| Crystal | Space group | Method | Mean Bader charge (Pa) [e] | Mean Bader charge (Rh) [e] | Mean Bader charge (C) [e] |
|---|---|---|---|---|---|
| Pa2RhC2 | I4/mmm | DFT-r2SCAN | 1.99 | -0.67 | -1.66 |